Simulation summary

HSE06 predicts that a substitutional nickel impurity at the silicon site (Ni<sub>Si</sub>) in sinoite (Si<sub>2</sub>N<sub>2</sub>O) (-2 charge state, S = 1, near-C1 symmetry) has a total net spin on nitrogen atoms of 0.17 electrons, a total net spin on nickel atoms of 1.74 electrons, a total net spin on oxygen atoms of 0.05 electrons and a total net spin on silicon atoms of 0.04 electrons.